DFT results

Crystal & Space group & System & Functional & Remark & A$_{iso}$(¹⁷⁷Hf) [MHz] & Axial part (A∥ − A$_{iso}$)/2 of the ¹⁷⁷Hf hyperfine tensor [MHz] \\
\hline
HfO$_{2}$ & Pca2$_{1}$, orthorhombic & substitutional La on the Hf site adjacent to substitutional La on the Hf site (La$_{\mathrm{Hf}}$–La$_{\mathrm{Hf}}$), charge -1, spin 1/2, about C1 symmetry, nucleus: Hf with 7 O at 2.03 to 2.23 Å, 2.23 Å from the atom with the most spin & DD-PBE0 on HSE06 geometries & this charge is never the stable one; the defect's images may have set the spin's place; the electron may be partly the host's own; the isotropic part lacks core polarization & -8.18 & 0.29 \\